When Ni7Ta2 (C2/m, no. 12) is calculated with r2SCAN meta-GGA, the maximum ρλ over the transport axes is 22.5 ×10⁻¹⁶ Ω m².

We ran r2SCAN meta-GGA on Ag4AuZn4 (I4/mmm, no. 139) and found that its volume is 15.9 Å3/atom.